r2SCAN + SOC gives Rb4Mg3H10 (space group I4/mmm) a valence spin splitting of 0.00 meV, a valence spin splitting coefficient α of 0.00 eV Å, a conduction spin splitting of 0.00 meV and a conduction spin splitting coefficient α of 0.00 eV Å.
r2SCAN+rVV10 predicts that ordered BiOI0.5Cl0.5 (space group P4mm) has an electrons per atom (filled shells, I 5p) of 5.3, a band centre from the valence band top (filled shells, I 5p) of -1.33 eV, an electrons per atom (filled shells, Cl 3p) of 5.5 and a band centre from the valence band top (filled shells, Cl 3p) of -2.32 eV.
r2SCAN+rVV10 shifted to the HSE06 gap gives CdICl2 (space group P-1) a theoretical onset above band gap of 0.01 eV, an onset of direct absorption at 10 per μm of 2.84 eV, a direct absorption at 589 nm of 2.8 per μm and an efficiency of an ideal solar cell 0.5 μm thick by direct absorption of 30.6 %.
hybrid DFT (HSE06) predicts that CrGaF4 (space group C2/c) has a theoretical band gap of 2.65 eV.
DFT (r2SCAN) gives AlPt4Pd4 (space group I4/mmm) a nearest neighbours (Pt–Pt) of 2.70 Å and a nearest neighbours (Pd–Al) of 2.72 Å.
DFT (r2SCAN) predicts that Ba2YbB2O6Cl (space group P2_1/m) has a magnetisation of 0.062 T.
DFT (r2SCAN) predicts that Pt3Ir3Ti2 (space group Pmmm) has a mean Bader charge (Ti) of 1.67 e, a mean Bader charge (Ir) of -0.50 e and a mean Bader charge (Pt) of -0.61 e.
DFT (r2SCAN) gives IrLaSb (space group P-62m) a wavelength (dip in reflectance) of 630 nm and a reflectance (dip in reflectance) of 42 %.